When substitutional magnesium on the cadmium site in wurtzite cadmium(II) sulfide [No. 186] is calculated with HSE06, the only stable charge is 0.00 e. When Be on Zn's site in wurtzite ZnO [P63mc] is calculated with r2SCAN with HSE06 band edges, the only stable charge is 0.00 e.